* zinc-blende Ge0.5Si0.5 (F-43m), Pb-for-Si substitution (Pb_{Si}), ordered model, charge q = 0: r²SCAN d(Pb–Ge) for the 4 closest Ge atoms 2.63 Å, radial force constant kr between Pb and each of its 4 nearest Ge neighbours 7.3 eV/Å²